Calculated properties

missing gallium atom with added H near the interface of amorphous Al2O3 on amorphous InGaZnO4, 2.2 Å into the amorphous InGaZnO4 from interface 1; TASK (remark: one site in one model; the glass itself may hold the carrier; the passivant doesn't stay bonded at the defect; includes a wider rearrangement of the stack; its depth differs with its charge; the same calculation in HSE06 missed its lab check); transition level above valence band of amorphous InGaZnO4 (+2/0) 0.57 eV
an O vacancy with added NH near the interface of amorphous SiO2 on amorphous InGaZnO4, 6.4 Å into the amorphous InGaZnO4 from interface 1; hybrid DFT (HSE06) (remark: one site in one model; a metastable level; the glass itself may hold the carrier; the passivant doesn't stay bonded at the defect; includes a wider rearrangement of the stack; an unsure charge correction; this method missed its lab check); transition level above valence band of amorphous InGaZnO4 (+3/+2) 2.38 eV; transition level above valence band of amorphous InGaZnO4 (+2/+1) 2.17 eV